Calculated properties

Calculations on the reaction of the HfO2 model cluster Hf(OH)3-OHf(OH)3 with two molecules of HF in water that breaks the Hf–O bond (3 further explicit waters, etchant at 1 mol/L, its parts already together, a path on which the metal first binds the new group) with ωB97M-V/SMD//B3LYP-D4 (remark: this method missed its lab check; the metal has fewer neighbors than in many solids, so may react far more easily than its film; the metal may hold too few waters; ωB97M-V's barriers on metals are below measured ones; forms with a further bridge, which can be much lower, were left out) yield a ΔG‡ component at 25 °C from the electronic energy in vacuum of 72.8 kJ/mol, a ΔΔG‡_solv (continuum model, 25 °C) of -9.6 kJ/mol, a ZPE part of the Gibbs barrier (25 °C) of -3.2 kJ/mol, a thermal enthalpy part of the Gibbs energy barrier at 25 °C of -1.0 kJ/mol and an entropy term (-TΔS) of the free energy barrier at 25 °C of 1.7 kJ/mol.

With ωB97M-V/SMD//B3LYP-D4, we obtain for the aqueous cleavage of the Al-O bond of AlCl2(H2O)-OAl(OH)2(H2O) (a cluster model of Al2O3) by acid hydrolysis with H3O⁺ (3 further explicit waters, etchant at 1 mol/L, hydrolysis) (remark: this method missed its lab check; the metal has fewer neighbors than in many solids, so may react far more easily than its film; the metal may hold too few waters; ωB97M-V's barriers on metals are below measured ones; forms with a further bridge, which can be much lower, were left out) a ΔG‡ component at 25 °C from the electronic energy in vacuum of -8.3 kJ/mol, a ΔΔG‡_solv (continuum model, 25 °C) of 50.6 kJ/mol, a ZPE part of the Gibbs barrier (25 °C) of -7.2 kJ/mol, a thermal enthalpy part of the Gibbs energy barrier at 25 °C of 1.5 kJ/mol and an entropy term (-TΔS) of the free energy barrier at 25 °C of -4.7 kJ/mol.

With ωB97M-V/SMD//B3LYP-D4, we obtain for the reaction SiH3-OH + F⁻ (Si–O cleavage, aq) (3 further explicit waters, etchant at 1 mol/L, associative path) (remark: this method missed its lab check; rough, as its top isn't a saddle) a ΔG‡ component at 25 °C from the electronic energy in vacuum of 19.4 kJ/mol, a ΔΔG‡_solv (continuum model, 25 °C) of 18.3 kJ/mol, a ZPE part of the Gibbs barrier (25 °C) of 2.5 kJ/mol, a thermal enthalpy part of the Gibbs energy barrier at 25 °C of 1.5 kJ/mol and an entropy term (-TΔS) of the free energy barrier at 25 °C of 40.9 kJ/mol.

With ωB97M-V/SMD//B3LYP-D4, we obtain for the aqueous oxidation of the Si-Si bond of Si(OH)3-SiH2SiH3 (a cluster model of silicon) by peracetic acid (3 further explicit waters, etchant at 1 mol/L, multistep oxidation) (remark: this method missed its lab check) a ΔG‡ component at 25 °C from the electronic energy in vacuum of -7.7 kJ/mol, a ΔΔG‡_solv (continuum model, 25 °C) of 12.5 kJ/mol, a ZPE part of the Gibbs barrier (25 °C) of 10.1 kJ/mol, a thermal enthalpy part of the Gibbs energy barrier at 25 °C of -5.1 kJ/mol and an entropy term (-TΔS) of the free energy barrier at 25 °C of 64.6 kJ/mol.

With ωB97M-V/SMD//B3LYP-D4, we obtain for the oxidation of the Si-Si bond in the silicon cluster model Si(SiH3)2F-SiH3 by aqueous H2O2/HCl (3 further explicit waters, etchant at 1 mol/L, its parts already together, one-step oxidation) (remark: this method missed its lab check) a ΔG‡ component at 25 °C from the electronic energy in vacuum of 91.0 kJ/mol, a ΔΔG‡_solv (continuum model, 25 °C) of -44.1 kJ/mol, a ZPE part of the Gibbs barrier (25 °C) of 0.9 kJ/mol, a thermal enthalpy part of the Gibbs energy barrier at 25 °C of -0.3 kJ/mol and an entropy term (-TΔS) of the free energy barrier at 25 °C of 55.9 kJ/mol.

With ωB97M-V/SMD//B3LYP-D4, we obtain for HCl-induced splitting of AlCl2(H2O)-OAl(OH)2(H2O) (Al2O3 model cluster) at its Al–O bond under aqueous conditions (3 further explicit waters, etchant at 1 mol/L, its parts already together, a path on which the metal first binds the new group) (remark: this method missed its lab check; the metal has fewer neighbors than in many solids, so may react far more easily than its film; the metal may hold too few waters; ωB97M-V's barriers on metals are below measured ones; forms with a further bridge, which can be much lower, were left out) a ΔG‡ component at 25 °C from the electronic energy in vacuum of 74.2 kJ/mol, a ΔΔG‡_solv (continuum model, 25 °C) of -11.7 kJ/mol, a ZPE part of the Gibbs barrier (25 °C) of -1.8 kJ/mol, a thermal enthalpy part of the Gibbs energy barrier at 25 °C of 0.1 kJ/mol and an entropy term (-TΔS) of the free energy barrier at 25 °C of 0.2 kJ/mol.

Calculations on the aqueous cleavage of the Si-P bond of SiH2(OH)-PH2 (a cluster model of phosphorus-doped silicon) by HF2⁻ with NH4⁺ (3 further explicit waters, etchant at 1 mol/L, its parts already together, associative path) with ωB97M-V/SMD//B3LYP-D4 (remark: this method missed its lab check) yield a ΔG‡ component at 25 °C from the electronic energy in vacuum of 17.2 kJ/mol, a ΔΔG‡_solv (continuum model, 25 °C) of -12.8 kJ/mol, a ZPE part of the Gibbs barrier (25 °C) of 3.6 kJ/mol, a thermal enthalpy part of the Gibbs energy barrier at 25 °C of -1.5 kJ/mol and an entropy term (-TΔS) of the free energy barrier at 25 °C of 52.1 kJ/mol.

With ωB97M-V/SMD//B3LYP-D4, we obtain for Si-N bond breaking by acid hydrolysis (H3O⁺ in water, Si3N4 cluster model Si(NH2)2(OH)-NHSiH3) (4 further explicit waters, etchant at 1 mol/L, associative path) (remark: this method missed its lab check; probably overstates the barrier, as another protonated group would leave first; ωB97M-V's Si-N barriers are far below those from measured etch rates) a ΔG‡ component at 25 °C from the electronic energy in vacuum of 70.7 kJ/mol, a ΔΔG‡_solv (continuum model, 25 °C) of -1.5 kJ/mol, a ZPE part of the Gibbs barrier (25 °C) of -11.9 kJ/mol, a thermal enthalpy part of the Gibbs energy barrier at 25 °C of -5.9 kJ/mol and an entropy term (-TΔS) of the free energy barrier at 25 °C of 12.9 kJ/mol.

With ωB97M-V/SMD//B3LYP-D4, we obtain for the Si–O bond-breaking reaction of HF with the hafnium silicate cluster SiF3-OHf(OH)3 in water (3 further explicit waters, etchant at 1 mol/L, associative path) (remark: this method missed its lab check; the metal has fewer neighbors than in many solids, so may react far more easily than its film; the metal may hold too few waters; forms with a further bridge, which can be much lower, were left out) a ΔG‡ component at 25 °C from the electronic energy in vacuum of -6.6 kJ/mol, a ΔΔG‡_solv (continuum model, 25 °C) of 57.3 kJ/mol, a ZPE part of the Gibbs barrier (25 °C) of -9.2 kJ/mol, a thermal enthalpy part of the Gibbs energy barrier at 25 °C of -3.7 kJ/mol and an entropy term (-TΔS) of the free energy barrier at 25 °C of 5.6 kJ/mol.

Calculations on H3O⁺-promoted hydrolysis of the Ge–O bond of the SiGe oxide model cluster Ge(OH)3-OSiH3 in water (no further explicit waters, etchant at 1 mol/L, associative path) with ωB97M-V/SMD//B3LYP-D4 (remark: this method missed its lab check; with so few waters the barrier may be far off) yield a ΔG‡ component at 25 °C from the electronic energy in vacuum of 14.6 kJ/mol, a ΔΔG‡_solv (continuum model, 25 °C) of 27.9 kJ/mol, a ZPE part of the Gibbs barrier (25 °C) of 4.4 kJ/mol, a thermal enthalpy part of the Gibbs energy barrier at 25 °C of -2.9 kJ/mol and an entropy term (-TΔS) of the free energy barrier at 25 °C of 8.1 kJ/mol.

Calculations on the aqueous cleavage of the Si-Si bond of SiF3-SiH2CH3 (a cluster model of carbon-doped silicon) by HF (3 further explicit waters, etchant at 1 mol/L, associative path) with ωB97M-V/SMD//B3LYP-D4 (remark: this method missed its lab check) yield a ΔG‡ component at 25 °C from the electronic energy in vacuum of 93.8 kJ/mol, a ΔΔG‡_solv (continuum model, 25 °C) of -13.1 kJ/mol, a ZPE part of the Gibbs barrier (25 °C) of -3.4 kJ/mol, a thermal enthalpy part of the Gibbs energy barrier at 25 °C of 0.6 kJ/mol and an entropy term (-TΔS) of the free energy barrier at 25 °C of 49.8 kJ/mol.

With ωB97M-V/SMD//B3LYP-D4, we obtain for aqueous-phase hydrolysis of the Si–C linkage in Si(OSiH3)(OH)2-CH3, a cluster mimicking a low-dielectric-constant organosilicate, with the assistance of NH3 (3 further explicit waters, etchant at 1 mol/L, associative path) (remark: this method missed its lab check) a ΔG‡ component at 25 °C from the electronic energy in vacuum of 81.2 kJ/mol, a ΔΔG‡_solv (continuum model, 25 °C) of 15.6 kJ/mol, a ZPE part of the Gibbs barrier (25 °C) of 1.6 kJ/mol, a thermal enthalpy part of the Gibbs energy barrier at 25 °C of -1.1 kJ/mol and an entropy term (-TΔS) of the free energy barrier at 25 °C of 56.2 kJ/mol.

Calculations on the aqueous cleavage of the Si-O bond of SiF3-OSiH3 (a cluster model of SiO2) by F⁻ (4 further explicit waters, etchant at 1 mol/L, associative path) with ωB97M-V/SMD//B3LYP-D4 (remark: this method missed its lab check) yield a ΔG‡ component at 25 °C from the electronic energy in vacuum of 40.0 kJ/mol, a ΔΔG‡_solv (continuum model, 25 °C) of -10.1 kJ/mol, a ZPE part of the Gibbs barrier (25 °C) of -0.1 kJ/mol, a thermal enthalpy part of the Gibbs energy barrier at 25 °C of -3.6 kJ/mol and an entropy term (-TΔS) of the free energy barrier at 25 °C of 7.8 kJ/mol.

With ωB97M-V/SMD//B3LYP-D4, we obtain for the aqueous cleavage of the Si-O bond of Si(OH)2-O in the ring Si(OH)2O(SiH2O)4 (a cluster model of SiO2) by HF with HCl (3 further explicit waters, etchant at 1 mol/L, its parts already together, associative path) (remark: this method missed its lab check) a ΔG‡ component at 25 °C from the electronic energy in vacuum of -53.9 kJ/mol, a ΔΔG‡_solv (continuum model, 25 °C) of 33.1 kJ/mol, a ZPE part of the Gibbs barrier (25 °C) of 16.6 kJ/mol, a thermal enthalpy part of the Gibbs energy barrier at 25 °C of -1.5 kJ/mol and an entropy term (-TΔS) of the free energy barrier at 25 °C of 61.5 kJ/mol.

With ωB97M-V/SMD//B3LYP-D4, we obtain for HF-induced splitting of Zr(OH)3-OZr(OH)3 (ZrO2 model cluster) at its Zr–O bond under aqueous conditions (2 further explicit waters, etchant at 1 mol/L, a path on which the metal first binds the new group) (remark: this method missed its lab check; the metal has fewer neighbors than in many solids, so may react far more easily than its film; the metal may hold too few waters; ωB97M-V's barriers on metals are below measured ones; forms with a further bridge, which can be much lower, were left out) a ΔG‡ component at 25 °C from the electronic energy in vacuum of 56.2 kJ/mol, a ΔΔG‡_solv (continuum model, 25 °C) of 7.5 kJ/mol, a ZPE part of the Gibbs barrier (25 °C) of -12.1 kJ/mol, a thermal enthalpy part of the Gibbs energy barrier at 25 °C of -3.4 kJ/mol and an entropy term (-TΔS) of the free energy barrier at 25 °C of 7.9 kJ/mol.